First-principles data

r2SCAN+rVV10 run on stibnite antimony(III) sulfide, rhenium-on-antimony substitution (Re_{Sb}), 4c Wyckoff site, 6 S neighbors, mean distance 2.84 Å (remark: this charge state isn't settled) finished: distance between Re and its nearest neighbor S in the +1 charge state = 2.25 Å, off-centre displacement of the Re atom at charge +1 = 0.49 Å, distance between Re and its nearest neighbor S in the 0 charge state = 2.42 Å, off-centre displacement of the Re atom at charge 0 = 0.11 Å, distance between Re and its nearest neighbor S in the -1 charge state = 2.39 Å, off-centre displacement of the Re atom at charge -1 = 0.12 Å